First-principles data

With r2SCAN, we obtain for the (112) surface of Zr2PtSi2 in C2/m a γ_surf of 1.9 J/m^2.